Calculated properties

crystal & space group & system & theory & E$_{form}$ [eV atom⁻¹] \\
\hline
rhombohedral intermetallic Ca$_3$RhBi$_3$ & R3c & - & DFT (r2SCAN) & -0.66 \\
monoclinic bismuth tungsten oxide Bi$_2$WO$_7$ & Cc & - & r²SCAN+rVV10 & -1.51 \\
cubic Cr$_3$Co$_2$SiC & Fd$\bar{3}$m & - & DFT-PBEsol & -0.30 \\
trigonal tin bismuth fluoride Sn$_2$BiF & P3m1 & - & r²SCAN+rVV10 & -0.71 \\
Ca3TiO5 & P21 & no spin & DFT (r2SCAN) & -3.25 \\
orthorhombic gallium iridium oxide Ga$_2$IrO$_6$ & P2$_1$2$_1$2 & - & DFT (r2SCAN) & -1.37 \\
triclinic hafnium tungsten oxide Hf$_2$WO$_7$ & P$\bar{1}$ & - & DFT (r2SCAN) & -3.17 \\
tetragonal iron osmium oxide FeOsO$_4$ & P$\bar{4}$2$_1$m & - & DFT (r2SCAN) & -1.36 \\